Calculated properties

formula  space group  theory  result
NiVO₄  C2/m  r2SCAN+U  bulk modulus B 130 GPa
Bi₃AuS₅  C2/m  HSE06  calculated minimum vertical gap between the valence and conduction bands 0.45 eV; calculated energy gap including spin-orbit interaction 0.13 eV; calculated minimum direct band gap with spin-orbit coupling 0.13 eV